{"formula": "Ta2N", "sg": "P-31m, #162", "case": "H trapped at a vacancy of N, minimum-energy V_N site, H neighbors: 6 Ta", "xc": "r2SCAN meta-GGA", "remark": "rough, from a coarse k-mesh", "defect relaxation volume [Å³]": -1.3}
{"formula": "monoclinic ZrO2", "case": "H_i-Cl_O associate, most stable configuration of each charge state", "xc": "r2SCAN meta-GGA", "remark": "not checked against measurements", "Ω_rel at q = 0 [Å³]": 5.5, "rate of change of formation energy with (001) in-plane biaxial tensile strain at charge 0 [meV/%]": -193, "formation energy change per unit tensile strain under [100] uniaxial stress, defect charge 0 [meV/%]": -29}
{"formula": "wurtzite GaN", "sg": "P63mc", "case": "interstitial N, in its lowest form at each charge", "xc": "HSE06 hybrid DFT", "remark": "not checked against measurements", "relaxation volume (charge state -1, electron reservoir at the VBM) [Å³]": 12.4, "relaxation volume of the defect with charge -1, electron chemical potential at the CBM [Å³]": 6.3, "rate of change of the formation energy with equibiaxial tensile strain in (001), charge -1, Fermi level at the top of the valence band [meV/%]": -274, "lowest slope of formation energy vs. tensile strain among defect orientations, uniaxial stress along [100], charge -1, Fermi level at the valence band maximum [meV/%]": -131, "strain coefficient of the formation energy (tension positive) for uniaxial loading along [100] with free lateral relaxation, most positive over orientations, charge -1, Fermi level at E_V [meV/%]": -16}
{"formula": "A-type La2O3", "case": "V_O-Si_La associate, most stable configuration of each charge state", "xc": "r2SCAN meta-GGA", "remark": "not checked against measurements", "relaxation volume (charge state +1, electron reservoir at the VBM) [Å³]": -0.9, "relaxation volume of the defect with charge +1, electron chemical potential at the CBM [Å³]": -0.6, "rate of change of the formation energy with equibiaxial tensile strain in (001), charge +1, Fermi level at the top of the valence band [meV/%]": 259, "lowest slope of formation energy vs. tensile strain among defect orientations, uniaxial stress along [100], charge +1, Fermi level at the valence band maximum [meV/%]": 44, "strain coefficient of the formation energy (tension positive) for uniaxial loading along [100] with free lateral relaxation, most positive over orientations, charge +1, Fermi level at E_V [meV/%]": 61}
{"formula": "zinc-blende SiC", "case": "V_Si, most stable configuration of each charge state", "xc": "r2SCAN meta-GGA", "remark": "not checked against measurements", "relaxation volume (charge state -1, electron reservoir at the VBM) [Å³]": 2.5, "relaxation volume of the defect with charge -1, electron chemical potential at the CBM [Å³]": 2.9, "rate of change of the formation energy with equibiaxial tensile strain in (001), charge -1, Fermi level at the top of the valence band [meV/%]": -47, "slope of defect formation energy vs. tensile strain, uniaxial stress along [110], charge -1, Fermi level at the valence band edge [meV/%]": -25}
{"formula": "β-Si3N4", "case": "N_i, most stable configuration of each charge state", "xc": "r2SCAN meta-GGA", "remark": "not checked against measurements", "relaxation volume (charge state +1, electron reservoir at the VBM) [Å³]": 11.8, "relaxation volume of the defect with charge +1, electron chemical potential at the CBM [Å³]": 14.1, "rate of change of the formation energy with equibiaxial tensile strain in (001), charge +1, Fermi level at the top of the valence band [meV/%]": -422, "lowest slope of formation energy vs. tensile strain among defect orientations, uniaxial stress along [100], charge +1, Fermi level at the valence band maximum [meV/%]": -161, "strain coefficient of the formation energy (tension positive) for uniaxial loading along [100] with free lateral relaxation, most positive over orientations, charge +1, Fermi level at E_V [meV/%]": -52}
{"formula": "θ-CuAl2", "case": "Co_Cu", "xc": "DFT (PBEsol)", "remark": "not checked against measurements", "defect relaxation volume [Å³]": -3.7, "strain derivative of the formation energy under tensile biaxial strain in the (001) plane [meV/%]": 19, "slope of defect formation energy vs. axial tensile strain, uniaxial stress in the [100] direction [meV/%]": 6}
{"formula": "MgO", "sg": "Fm-3m", "case": "interstitial C, in the lowest form on its migration path", "xc": "HSE06 hybrid DFT", "remark": "not checked against measurements", "Ω_rel at q = 0 [Å³]": 17.9}
{"formula": "AlN", "case": "Ru_Al, most stable configuration of each charge state", "xc": "r2SCAN meta-GGA", "remark": "not checked against measurements", "relaxation volume (charge state +1, electron reservoir at the VBM) [Å³]": 3.8, "relaxation volume of the defect with charge +1, electron chemical potential at the CBM [Å³]": 10.6, "rate of change of the formation energy with equibiaxial tensile strain in (001), charge +1, Fermi level at the top of the valence band [meV/%]": -20, "slope of defect formation energy vs. tensile strain, uniaxial stress along [100], charge +1, Fermi level at the valence band edge [meV/%]": -7}
{"formula": "rhombohedral perovskite LaAlO3", "case": "H_i-F_O associate, most stable configuration of each charge state", "xc": "r2SCAN meta-GGA", "remark": "rough, as the host's stress is far from linear; the pair may not be bound; not checked against measurements", "relaxation volume (charge state +2, electron reservoir at the VBM) [Å³]": 5.2, "relaxation volume of the defect with charge +2, electron chemical potential at the CBM [Å³]": 3.3, "rate of change of the formation energy with equibiaxial tensile strain in (001), charge +2, Fermi level at the top of the valence band [meV/%]": -105, "lowest slope of formation energy vs. tensile strain among defect orientations, uniaxial stress along [100], charge +2, Fermi level at the valence band maximum [meV/%]": -66, "strain coefficient of the formation energy (tension positive) for uniaxial loading along [100] with free lateral relaxation, most positive over orientations, charge +2, Fermi level at E_V [meV/%]": 45}
{"formula": "B2 NiAl", "sg": "Pm-3m", "case": "Zn on Ni's site", "xc": "DFT (PBEsol)", "remark": "not checked against measurements", "defect relaxation volume [Å³]": 4.7, "strain derivative of the formation energy under tensile biaxial strain in the (001) plane [meV/%]": -35, "slope of defect formation energy vs. axial tensile strain, uniaxial stress in the [100] direction [meV/%]": -11}
{"formula": "monoclinic Ga2O3", "case": "K_Ga, most stable configuration of each charge state", "xc": "r2SCAN meta-GGA", "remark": "not checked against measurements", "relaxation volume (charge state -2, electron reservoir at the VBM) [Å³]": 18.3, "relaxation volume of the defect with charge -2, electron chemical potential at the CBM [Å³]": 3.8, "rate of change of the formation energy with equibiaxial tensile strain in (001), charge -2, Fermi level at the top of the valence band [meV/%]": -329, "slope of defect formation energy vs. tensile strain, uniaxial stress along [100], charge -2, Fermi level at the valence band edge [meV/%]": -64}
{"formula": "fluorite-type CoSi2", "sg": "Fm-3m, #225", "case": "V_Co-Ta_Co associate, lowest-energy state along the hop path", "xc": "RPBE", "remark": "not checked against measurements", "defect relaxation volume [Å³]": 9.0}
{"formula": "Mo5Si3", "sg": "I4/mcm", "case": "Mo on Si's site paired with interstitial Si, lowest such form found", "xc": "r2SCAN meta-GGA", "ΔV_rel, 128-site supercell [Å³]": 21.8}
{"formula": "diamond (C)", "case": "Y_C, most stable configuration of each charge state", "xc": "r2SCAN meta-GGA", "Ω_rel at q = 0 [Å³]": 17.4, "(dE_f/dε_∥)_min over orientations, (001) biaxial strain, tension positive, q = 0 [meV/%]": -893, "max. slope of formation energy vs. (001) biaxial tensile strain across orientational variants of the defect, charge 0 [meV/%]": -864, "strain derivative of the defect formation energy for uniaxial stress along [110] (tensile strain positive), charge state 0, minimum over defect orientations [meV/%]": -593, "strain sensitivity of the defect formation energy under [110] uniaxial tensile stress, signed maximum over orientations (q = 0) [meV/%]": -289}
{"formula": "Al", "sg": "Fm-3m", "case": "interstitial H, in the lowest form on its migration path", "xc": "r2SCAN meta-GGA", "remark": "a rival form or path lies close; the same calculation in PBEsol missed its lab check", "defect relaxation volume [Å³]": 4.3}